{"formula": "gas-phase reaction La(NEtMe)3 → LaH(NEtMe)2 + MeN=CHMe", "xc": "ωB97M(2)//PBE0-D3(BJ)", "remark": "not checked against measurements; the saddle lies below the separated products", "HTS − H_reactants at 298 K, single step [kJ/mol]": 88.8}
{"formula": "gas-phase NH3 activation by Rh(CH2CHCH2)(CO) through oxidative addition to yield RhH(CH2CHCH2)(NH2)(CO)", "xc": "ωB97M-V//ωB97X-D3(BJ)", "remark": "this method missed its lab check on activation energies", "activation enthalpy at 298 K relative to the separated reactants on the singlet surface [kJ/mol]": 29.9}
{"formula": "gas-phase reaction AlH2(EtCp) → AlH + EtCpH", "case": "EtCpH: 1-ethylcyclopentadiene", "xc": "ωB97M(2)//PBE0-D3(BJ)", "remark": "the same calculation in ωB97M-V missed its lab check on main-group barriers; a bond opens before this saddle, over an unknown barrier", "transition-state enthalpy relative to reactants at 298 K, one step [kJ/mol]": 206.3}
{"formula": "gas-phase reaction P(nPr)3 → PH(nPr)2 + propene", "xc": "r²SCAN-D4//PBE0-D3(BJ)", "remark": "not checked against measurements", "HTS − H_reactants at 298 K, single step [kJ/mol]": 269.9}
{"formula": "gas-phase reaction Al(CH2CHCH2)Cl2 → Al(CH2CHCH)Cl + HCl", "xc": "r²SCAN-D4//PBE0-D3(BJ)", "remark": "the same calculation in ωB97M-V missed its lab check on main-group barriers; the saddle lies below the separated products", "transition-state enthalpy relative to reactants at 298 K, one step [kJ/mol]": 218.7}
{"formula": "the gas-phase reaction In(NEtMe)3 → In(NHMe)(NEtMe)2 + C2H4", "xc": "CCSD(T)//PBE0-D3(BJ)", "remark": "not checked against measurements", "HTS − H_reactants at 298 K, single step [kJ/mol]": 253.7}
{"formula": "reaction of AlF3 with HI to form AlF2I and HF in the gas phase", "xc": "CCSD(T)//ωB97X-D3(BJ)", "remark": "the same calculation in ωB97M-V missed its lab check on activation energies; the saddle lies below the separated products; its basis overbinds saddles with such heavy atoms, so the barrier is probably too low", "activation enthalpy at 298 K relative to the separated reactants on the singlet surface [kJ/mol]": -0.2}
{"formula": "gas-phase silylation SiHCl3 + SiHCl3 → SiHCl2SiCl3 + HCl", "xc": "ωB97M-V//ωB97X-D3(BJ)", "remark": "not checked against measurements", "activation enthalpy at 298 K relative to the separated reactants on the singlet surface [kJ/mol]": 280.7}
{"formula": "gas-phase conversion of NbI5 to Nb(SiH3)I4 via silylation by SiH4 with release of HI", "xc": "r²SCAN-D4//ωB97X-D3(BJ)", "remark": "not checked against measurements", "activation enthalpy at 298 K relative to the separated reactants on the singlet surface [kJ/mol]": 90.8}
{"formula": "the gas-phase addition RuO4 + SiH4 → RuO2(SiH3O)(OH)", "xc": "CCSD(T)//ωB97X-D3(BJ)", "remark": "not checked against measurements; its basis overbinds saddles with such heavy atoms, so the barrier is probably too low", "activation enthalpy at 298 K relative to the separated reactants on the singlet surface [kJ/mol]": 32.3}
{"formula": "gas-phase reaction between WO2Cl2 and SiH4 yielding the addition product WO(SiH3)(OH)Cl2", "xc": "r²SCAN-D4//ωB97X-D3(BJ)", "remark": "not checked against measurements", "activation enthalpy at 298 K relative to the separated reactants on the singlet surface [kJ/mol]": 151.6}
{"formula": "gas-phase protolysis MoO2Cl2 + (CH3)2NNH2 → MoO2(CH3N(CH3)NH)Cl + HCl", "xc": "CCSD(T)//ωB97X-D3(BJ)", "remark": "the same calculation in ωB97M-V missed its lab check on activation energies; its basis overbinds saddles with such heavy atoms, so the barrier is probably too low", "activation enthalpy at 298 K relative to the separated reactants on the singlet surface [kJ/mol]": 5.7}
{"formula": "gas-phase reaction TaH5 + NH3 → TaH4(NH2) + H2", "xc": "r²SCAN-D4//ωB97M-V", "remark": "not checked against measurements; the reactants first form a complex; the barrier from the reactants' complex may be much higher", "enthalpy of activation at 298 K (one step, relative to separated reactants) [kJ/mol]": -52.9}
{"formula": "gas-phase reaction TeCl2 + NH3 → TeCl(NH2) + HCl", "xc": "CCSD(T)//PBE0-D3(BJ)", "remark": "not checked against measurements; the saddle lies below the separated products; the barrier from the reactants' complex may be much higher", "enthalpy of activation at 298 K (one step, relative to separated reactants) [kJ/mol]": 17.7}
{"formula": "gas-phase abstraction Ir(EtCp)(cod) + CH3 → Ir(cyclo[C(CHCH3)CHCHCHCH])(cod) + CH4", "case": "cod: 1,5-cyclooctadiene", "xc": "r²SCAN-D4//ωB97X-D3(BJ)", "remark": "the same calculation in ωB97M-V missed its lab check on activation energies", "activation enthalpy ΔH‡ at 298 K for the doublet pathway from isolated reactants [kJ/mol]": 20.2}
{"formula": "gas-phase reaction Pt(acac)2 → Pt(acac)(CH3) + CH3C(O)CHCO", "case": "acac: acetylacetonate", "xc": "PBE0-D3(BJ)", "remark": "the same calculation in ωB97M-V missed its lab check on main-group barriers; the saddle lies below the separated products; a bond opens before this saddle, over an unknown barrier", "transition-state enthalpy relative to reactants at 298 K, one step [kJ/mol]": 183.1, "entropy change on activation at 298 K and 1 bar, one step [J/(mol K)]": 9}